DFT results

Task: estimate the rev-vdW-DF2 result for the band of the antisymmetric Ru-C stretch of CH bonded to two C and Ru (one mode per cell) at the reacting site after the step O-H* + RuCp2 → O-Ru(C5H5)* + CpH on OH-covered monoclinic HfO₂(-111) (2.3 terminal OH nm⁻², 2.3 bridging OH nm⁻²) (1.3 nm² cell) (remark: the product may have lower forms).
Answer: average length of the stretching bonds 2.152 Å

Task: estimate the harmonic transition-state theory on r2SCAN+rVV10//rev-vdW-DF2 result for the conversion of surface-bound HCOOH to surface-bound HCOO and one H adatom on Ir(111) with acac preadsorbed at an areal density of 3.1 nm⁻² (1.61 nm² cell, acac: acetylacetonate) (remark: the same calculation in rev-vdW-DF2 missed its lab check on clean surfaces' barriers; the layer has a lower arrangement that the search missed; counts from the reactant's rearranged layer; the top may be too high, as its layer is in a higher form than the reactant's; the search may have missed a lower arrangement of the layer; any barrier to entering the layer is left out).
Answer: log10 of the reactive uptake coefficient at 300 °C, excluding site blocking by the layer -2.1

Q: What does DFT-r2SCAN give for the point defect Taᵢ in ordered AlSb₀.₁₂₅As₀.₈₇₅ (F-43m) (an ordered alloy) (remark: the spin is unsure; a lower state may be missing)?
A: The no. of unpaired electrons for defect charge +2 is 3, the no. of unpaired electrons for defect charge +1 is 2, the no. of unpaired electrons for defect charge 0 is 1, the Ta site-projected magnetic moment inside the PAW augmentation sphere, defect charge +2 is 1.52 μB, the Ta site-projected magnetic moment inside the PAW augmentation sphere, defect charge +1 is 0.98 μB and the Ta site-projected magnetic moment inside the PAW augmentation sphere, defect charge 0 is 0.49 μB.

Task: estimate the LAK on r2SCAN geometries result for an O atom (bonded to 1 Ga and 2 Zn; 2.69 Å from the defect) at an O vacancy holding one H (charge -1; as H on metal; the missing O was bonded to 2 Ga and 1 Zn; nearest metals Ga at 1.5 Å, Ga at 1.7 Å, Zn at 2.1 Å, Zn at 3.2 Å and Zn at 3.4 Å) in amorphous In-Ga-Zn oxide (In:Ga:Zn = 1:1:2) (remark: such values missed their lab check; a learned potential made the glass; metals trap two of the electrons, and in HSE06 such forms are almost never as stable as charge +1).
Answer: C_Q(¹⁷O) 3.38 MHz

Q: What does DFT-HSE06 give for the (O_As–N_As) defect complex in cubic gallium monoarsenide (charge 0, spin 1/2, about Cs symmetry, nucleus: Ga with 1 N at 2.07 Å and 2 As at 2.55 Å, with the most spin) (remark: this charge is never the stable one)?
A: The integrated spin magnetization in the atom's Voronoi volume is 0.412 electrons, the site-projected net spin of s character (PAW sphere) is 0.149 electrons, the p-orbital spin population in the atom's PAW sphere is 0.160 electrons and the atomic d spin population ρd (PAW sphere) is 0.006 electrons.

Task: estimate the r2SCAN on HSE06 geometries result for B on C's site next to Sn on C's site in C (Fd-3m) (charge 0, spin 1/2, about C3v symmetry, nucleus: C with 3 C at 1.50 to 1.51 Å and 1 Sn at 1.89 Å, 3.16 Å from the atom with the most spin, mean of 3 alike).
Answer: integrated spin magnetization in the atom's Voronoi volume 0.029 electrons

Task: estimate the DFT-HSE06 result for regular Si-Si bond + 2 H, near the SiO₂/Si₀.₇₅Ge₀.₂₅(001) interface (Si₀.₇₅Ge₀.₂₅ strained to Si) (1.5 Å into the Si0.75Ge0.25 from interface 1) (remark: one site in one model; includes a wider rearrangement of the stack; its depth differs with its charge; not checked against measurements).
Answer: binding energy (positive if bound) relative to 2 separate atoms of interstitial H 8.3 Å into the Si0.75Ge0.25 (Fermi level at the VBM of Si0.75Ge0.25) 1.58 eV, binding energy (positive if bound) relative to 2 separate atoms of interstitial H 8.3 Å into the Si0.75Ge0.25 (Fermi level at mid-gap of Si0.75Ge0.25) 2.49 eV and binding energy (positive if bound) relative to 2 separate atoms of interstitial H 8.3 Å into the Si0.75Ge0.25 (Fermi level at the CBM of Si0.75Ge0.25) 1.57 eV

Task: estimate the DFT-r2SCAN result for a Ga atom (with a share of the trapped electrons; neighbours O at 1.85, 1.86 and 1.93 Å; nearest metal Ga at 2.37 Å; 2.02 Å from the defect) at an O vacancy (charge 0; the missing O was bonded to 2 Ga and 1 Zn; nearest metals Ga at 1.0 Å, Ga at 2.0 Å, Zn at 2.4 Å, Zn at 3.1 Å and Zn at 3.6 Å) in amorphous In-Ga-Zn-O (In:Ga:Zn = 1:3:6) (remark: such values missed their lab check; a learned potential made the glass).
Answer: C_Q(⁷¹Ga) -21.5 MHz and EFG tensor asymmetry 0.87

Task: estimate the PBEsol (partly with r2SCAN force constants) + T-matrix and Boltzmann transport result for interstitial Mg in α-Ga2O3 (R-3c) (charge +2, no free-carrier scattering, 1e20 defects/cm³, averaged over directions) (remark: the same calculation in r2SCAN missed its lab check on dopants that give free carriers; the defect's scattering is probably a little low).
Answer: lattice thermal conductivity at 300 K with defect scattering from force-constant changes only (defect mass neglected) 12.4 W/m-K

Q: What does LDA on r2SCAN+rVV10 geometries give for a polar Pca2_1 ZrO₂(001) slab between the (110) faces of two tungsten electrodes shorted together (8 cation planes thick, bcc W strained to fit the film, abrupt single-domain model, polarization counted from cubic fluorite) (remark: not checked against measurements)?
A: The electric field in the film perpendicular to the interfaces (positive in the polarisation direction) is 1.8 MV/cm.

Q: What does HISS give for the point defect Va_O in rhombohedral lanthanum aluminium oxide (net spin 0 μB at charge +2 and 1 μB at charge +1) (remark: such values missed their lab check)?
A: The vertical emission energy for radiative electron capture at charge state +2 is 0.68 eV, the E_abs for electron photoemission to the conduction band from q = +1 (vertical) is 3.28 eV, the photon energy of vertical emission on hole capture at charge +1, if radiative is 2.88 eV and the vertical photoionization energy for hole emission from charge state +2 is 5.48 eV.

Q: What does ωB97M-V/SMD//B3LYP-D4 give for the aqueous cleavage of the In-O bond of [In(OH)3-OSi(OH)3]⁻ (a cluster model of a silicate of In) by H2O2 (keeping its O-O bond) (3 further explicit waters, etchant at 1 mol/L, a path on which the metal first binds the new group) (remark: this method missed its lab check; the change with temperature is unreliable; the metal has fewer neighbors than in many solids, so may react far more easily than its film; the metal may hold too few waters; ωB97M-V's barriers on metals are below measured ones; forms with a further bridge, which can be much lower, were left out)?
A: The largest free energy barrier at 80 °C measured from the reactants or any preceding minimum is 41.1 kJ/mol and the log₁₀(k_TST/s⁻¹) per bond (80 °C, [etchant] = 1 M) is 6.8.

Q: What does PBEsol ΔSCF on r2SCAN+rVV10 geometries give for a surface C atom (bonded to 3 Si, and to In of the adsorbate; level with the adsorbate-free surface's top heavy atom) beside reacted InMe3 (split into CH3In (on C and Si), CH3 (on Si) and CH3 (on C)) on bare 4H-SiC(11-20) (coverage 0.93 per nm²) (remark: its lab check passed, but had no case like this; other products may be lower)?
A: The C 1s binding energy (referenced to the vacuum level of the adsorbate-free surface, calibrated to one measured line) is 288.29 eV and the C 1s binding energy shift relative to the substrate peak is 0.19 eV.

Task: estimate the DFT-r2SCAN result for an O atom (bonded to 1 Ga and 2 Zn; 2.95 Å from the defect) at an O vacancy holding one H (charge +1; as H on metal; the missing O was bonded to 2 Ga and 2 Zn; nearest metals Ga at 1.8 Å, Ga at 1.9 Å, Zn at 2.5 Å, Zn at 2.7 Å and Zn at 3.3 Å) in amorphous In-Ga-Zn-O (In:Ga:Zn = 1:1:4) (remark: such values missed their lab check; a learned potential made the glass; includes a lasting rearrangement of the glass; the sign means little, as η is near 1).
Answer: C_Q(¹⁷O) 3.98 MHz and EFG tensor asymmetry 0.99

Task: estimate the PBEsol on rescaled r2SCAN geometries result for (210) cleavage of titanium(IV) carbide (Fm-3m) (cut between atomic planes 0.97 Å apart, with Ti and C outermost on both sides) (remark: not checked against measurements; may depend on the slab's thickness).
Answer: Griffith work of fracture after relaxation in a 1×1 in-plane cell (both fracture surfaces together) 6.00 J/m^2

Q: What does DD-PBE0 on HSE06 geometries give for Cd on Ga's site next to Mg on Ga's site in zinc-blende GaP (F-43m) (charge -1, spin 1/2, about Cs symmetry, nucleus: P with 3 Ga at 2.33 to 2.35 Å and 1 Cd at 2.52 Å, 3.92 Å from the atom with the most spin) (remark: the isotropic part lacks core polarization)?
A: The isotropic ³¹P hyperfine coupling constant is 56.5 MHz and the dipolar ³¹P hyperfine coupling T (A∥ = A_iso + 2T) is 50.9 MHz.

Q: What does r2SCAN+rVV10 give for an N atom (bonded to O and Si of the surface) of adsorbed atomic N on a-SiO₂ with CH₃ bonded to surface Si at 4.1 groups/nm² (coverage 0.69 per nm²) (remark: one small patch, and a learned potential made the glass; at best metastable, as a reacted form is lower; a bond of the surface opens)?
A: The adsorbate–surface N–O bond length is 1.39 Å, the adsorbate–surface N–Si bond length is 1.80 Å and the height relative to the topmost heavy atom of the surface before adsorption is -1.0 Å.

Q: What does r2SCAN+rVV10//rev-vdW-DF2 give for *RuO₄ → *RuO₃ + *O on CH₃*-precovered Ru(0001), 5.9 CH₃* nm⁻² (1.02 nm² cell) (remark: the same calculation in rev-vdW-DF2 missed its lab check on clean surfaces' barriers; any barrier to entering the layer is left out)?
A: The energy of the activated complex relative to the reactant in the gas phase is -4.30 eV.

Task: estimate the DFT-HSE06 result for the V_O+H complex in a-InGeO with In:Ge = 5:1 (Fermi level at the conduction band minimum, against ½O2 and ½H2) (remark: a learned potential made the glass; not checked against measurements; some of its traps are shallow in r2SCAN, and may ionise in a larger cell).
Answer: formation energy spread (1σ) over sites at charge -1 0.73 eV

Task: estimate the rev-vdW-DF2 result for the reaction Rh(cyclo[CCH2CH2CHCHCH2CH2CH])(EtCp)* → Rh(EtCp)* + cyclo[CCH2CH2CHCHCH2CH2CH]* on Rh(100) (remark: a much lower path may exist; DFT didn't follow the whole path; the saddle is mainly another motion than the bond's breaking).
Answer: rhodium-carbon distance in the activated complex (bond being broken) 2.23 Å, imaginary frequency of the transition state (magnitude, rigid slab) 145 cm⁻¹, net charge on the adsorbate at the saddle point (Bader partitioning) -0.31 e and change in forward activation energy on including zero-point energy -0.11 eV

Q: What does harmonic transition-state theory on RPBE//rev-vdW-DF2 give for Al(CH₃O)Cl* → AlCl* + CH₃O* on D0₂₃ ZrAl₃(110) (Al-terminated)?
A: The log10 of the forward rate constant in s⁻¹ at 200 °C is 4.2, the log10 of the forward rate constant in s⁻¹ at 300 °C is 5.6, the log10 of the forward rate constant in s⁻¹ at 400 °C is 6.6 and the log10 of the reverse rate constant in s⁻¹ at 300 °C, per site at unit coverages is 8.1.

Q: What does transition-state theory on HSE06-D3(BJ)//r2SCAN+rVV10 give for the reaction GeH3Cl(g) → GeH3* + Cl* (dissociative adsorption) at neighbouring atoms of two dimers in one row (bare Si and bare Si) on otherwise H-covered Si(001)-2×1 (2.36 nm² cell) (remark: r2SCAN+rVV10 missed its lab check on barriers)?
A: The base-10 logarithm of the rate constant (s⁻¹) at 1000 °C, with the adsorbed state as the initial state is 12.0.

Q: What does LC-ωPBE-D3(BJ)/SMD//B3LYP-D4 give for the aqueous cleavage of the Sn-O bond of Sn(CH3)2(OH)-OSn(OH)2CH3 (a cluster model of a tin-oxo resist) by F⁻ (3 further explicit waters, etchant at 1 mol/L, a path on which the metal first binds the new group) (remark: this method missed its lab check; rough, as its top isn't a saddle; the metal has fewer neighbors than in many solids, so may react far more easily than its film; the metal may hold too few waters; ωB97M-V's barriers on metals are below measured ones; forms with a further bridge, which can be much lower, were left out)?
A: The largest free energy barrier at 25 °C measured from the reactants or any preceding minimum is 26.9 kJ/mol and the log₁₀(k_TST/s⁻¹) per bond (25 °C, [etchant] = 1 M) is 8.1.

Task: estimate the r2SCAN on HSE06 geometries result for the (Va_Si–Va_O) defect complex in zirconium(IV) silicate (I4₁/amd) (charge -3, spin 1/2, about Cs symmetry, nucleus: O with 1 Si at 1.63 Å and 2 Zr at 2.16 to 2.23 Å, 2.23 Å from the atom with the most spin) (remark: in a test radical the isotropic part was over 25% off the all-electron value).
Answer: ¹⁷O hyperfine coupling (Axx + Ayy + Azz)/3 -6.51 MHz and anisotropic part b of the ¹⁷O hyperfine interaction (A∥ = a_iso + 2b) -0.36 MHz

Q: What does HSE06 on r2SCAN geometries give for a Zn atom (bonded to 4 O; 2.59 Å from the defect) at interstitial H (charge -1; as a hydroxyl; nearest metals Zn at 2.4 Å, Zn at 2.5 Å, Zn at 2.6 Å, Zn at 2.6 Å and Zn at 2.8 Å) in amorphous gallium-zinc oxide (1:5 Ga:Zn) (remark: such values missed their lab check; a learned potential made the glass; it may ionize in a larger cell; metals trap two of the electrons, and in HSE06 such forms are almost never as stable as charge +1; includes a lasting rearrangement of the glass)?
A: The nuclear quadrupole coupling constant C_Q of ⁶⁷Zn is 26.8 MHz.

Q: What does LAK ΔSCF on r2SCAN geometries give for the nearest metal to an H on metal at an O vacancy holding two H (charge +2) in amorphous In-Ga-Zn-O (In:Ga:Zn = 3:1:2) (remark: not checked against measurements; a learned potential made the glass; without the cell's charged background, about 0.2 eV higher per unit of positive charge; some sites include a lasting rearrangement of the glass)?
A: The In 3d ⟨ΔEb⟩ over 4 In sites (zero at the mean In binding energy of the film without defects) is 0.25 eV, the minimum In 3d core-level binding-energy shift over 4 In sites (relative to the In mean in the defect-free film) is -0.10 eV and the maximum ΔEB(In 3d) over 4 In-occupied sites, referenced to the mean for In in the defect-free film is 0.53 eV.

Q: What does r2SCAN+rVV10 with HSE06 band edges give for the point defect Taᵢ in Bi₃SbTe₆ (R-3m) (an ordered alloy) (remark: a charge may not be stable; a lower state may be missing; such peaks were too low in GaN; this method missed its lab check on levels)?
A: The PL band maximum ħω_max for radiative capture of a VBM hole in charge state +2 is 0.28 eV.

Task: estimate the r2SCAN+rVV10 result for the reaction Ge-S + H2S → Ge-SH + H-S of one molecule with one Ge-S bond in amorphous phase of GeS₂ (at one 2.15 Å bond picked for a low transition state, with the attacked Ge bonded to 3 S, and the leaving S to 2 Ge at an angle of 105° to the bond, at the transition state) (remark: a learned potential made the glass; the attacked bond doesn't fully break).
Answer: partial-Hessian imaginary frequency (remaining host atoms fixed) 902 cm⁻¹, distance between the attacked Ge and the leaving S 2.34 Å, Ge(attacked)–S(molecule) distance 2.31 Å, distance between the S of the molecule and the transferred H 1.76 Å and leaving S–transferred H separation 1.60 Å

Task: estimate the PBEsol on r2SCAN+rVV10 geometries result for a shorted metal-ferroelectric-metal structure of Pca2_1 HfO₂(001) with Ti-terminated TiN(111) as top and bottom electrodes (8 cation planes thick, rock-salt TiN strained to fit the film, abrupt single-domain model, polarization counted from cubic fluorite, with 1/2 O removed and 1/2 F added for each outermost cation at its top interface, at the top electrode) (remark: the same calculation in r2SCAN+rVV10 missed its lab check; includes any change in the interface's bonding).
Answer: change in electron barrier height on polarisation reversal (pointing away from the electrode minus towards it) 0.28 eV

Q: What does HSE06 on r2SCAN+rVV10 geometries give for ZB GaN containing 4.17% dysprosium (cation basis) (stress-free, one quasi-random Ga46Dy2N48 cell) (remark: not checked against measurements)?
A: The energy difference from the wurtzite phase, E − E_wurtzite is 25.0 meV per formula unit.

Task: estimate the optB88-vdW on rev-vdW-DF2 geometries result for an ordered monolayer of the phosphonic acid C7H9O3P (R-PO(OH)2 → RPO3H* + ½ H2, R = benzyl) on bare Ni(111) (4.81 molecules per nm², 2 per cell) (remark: this kind of calculation missed its lab check; such changes were mostly too negative; noisy by about 0.05 eV).
Answer: work-function modification Δϕ due to the coating -1.02 eV

Q: What does DFT-PBEsol give for randomly distributed substitutional Mg on Al sites in scandium trialuminide (Pm-3m) (5.8 per 100 lattice sites, or 8% of the Al sites)?
A: The d_min(Mg–Mg) is 2.92 Å, the d_min(Mg–Sc) is 2.90 Å, the d_min(Mg–Al) is 2.88 Å, the d_min(Sc–Sc) is 3.93 Å, the d_min(Sc–Al) is 2.80 Å and the d_min(Al–Al) is 2.83 Å.